## Al5 As1 In1 N5 (space group No. 8)
HSE06 hybrid DFT results
remark: doubtful
theoretical band gap: 0.27 eV

## In2 Mn1 S6 Zr2 (space group No. 12), (010) facet, 10.9 Å thick
r2SCAN meta-GGA results
remark: not the ground state
electron affinity: 4.44 eV

## As4 Ba3 Si2 (space group No. 15)
HSE06 hybrid DFT results
energy of formation: -0.95 eV/atom

## Hf1 Mg1 O6 Y2 (space group No. 14), neutral missing Mg atom, 40-atom supercell, referenced to the pure elements
HSE06 hybrid DFT results
remark: doubtful: it includes the strain energy of another functional's geometry
defect formation energy: 10.68 eV

## S1 Se5 Sn5 (space group No. 12)
r2SCAN meta-GGA results
density of states within about 0.4 eV of the Fermi level: 0.385 states/eV per atom

## Al2 Cr1 Cu1 (space group No. 123), neutral Cu-on-Al antisite, 32-atom supercell, referenced to the pure elements
r2SCAN+rVV10 results
defect formation energy: 0.72 eV

## Cu2 Sn7 Sr3 (space group No. 10)
r2SCAN meta-GGA results
lattice constant a: 4.655 Å
lattice constant b: 4.775 Å
lattice constant c: 14.53 Å

## Cd2 Mg2 S3 Se1 (space group No. 160), neutral missing Se atom, 32-atom supercell
HSE06 hybrid DFT results
theoretical widest gap near the Fermi level: 1.934 eV
theoretical gap between filled and empty levels: 1.934 eV